DFT results

rev-vdW-DF2 gives arsenic incorporated on the tellurium sublattice in S$_{2}$Te$_{2}$WZr in P-6m2 (1 in 8) an electronic DOS in a window of about ±0.4 eV centered on the Fermi energy of 0.510 states/eV per atom.

rVV10 predicts that lithium incorporated on the zinc sublattice in AsNa$_{2}$SbZn$_{2}$ in P4mm (12.5% Li) has an electronic DOS in a window of about ±0.4 eV centered on the Fermi energy of 0.146 states/eV per atom.

DFT (LDA) predicts that a neutral Mo-on-Ti antisite in TiMoS2Se2 in P-6m2 (24-atom cell) has an electronic DOS in a window of about ±0.4 eV centered on the Fermi energy of 0.438 states/eV per atom.

r2SCAN+D3(BJ) gives Sb substituting for Sn in TaSnS3Se in Pm (1 in 4) an electronic DOS in a window of about ±0.4 eV centered on the Fermi energy of 0.273 states/eV per atom.

DFT-PBEsol gives HfN in Immm an electronic DOS in a window of about ±0.4 eV centered on the Fermi energy of 0.303 states/eV per atom.

GFN1-xTB (tight binding) gives NbSe$_{8}$TaW$_{2}$ in Pmm2 an electronic DOS in a window of about ±0.4 eV centered on the Fermi energy of 0.467 states/eV per atom.

PBEsol+U gives GdCo5 in P6/mmm (remark: not the ground state) an electronic DOS in a window of about ±0.4 eV centered on the Fermi energy of 1.493 states/eV per atom, a spin polarization near the Fermi level of -64.55 % and a max. atomic spin moment m$_{s}$ of 6.768 μB.

PW91 gives a neutral Ge vacancy (next to 1 Ge and 3 Sn) in SnGeSi in P3m1 (24-atom cell) an electronic DOS in a window of about ±0.4 eV centered on the Fermi energy of 0.212 states/eV per atom.